HSE06@PBE gives lithium hexafluoroarsenate(V) in R$\bar{3}$ a theoretical band gap of 7.81 eV. PBE predicts that GeSi2N4 in Pm (+1% biaxial strain in the (001) plane) has a hole mass (harmonic mean over directions) of 1.173 m_e and a mean in-plane stress, positive in tension of 4.029 GPa.